DFT results

Calculations on a Ge atom occupying a Si lattice site (Ge_Si) (4-fold site) in AlNi₄Ca₂Si₃ (space group C222) (1 of 9 replaced) with DFT-PBEsol yield a substitution energy E_sub of 0.21 eV.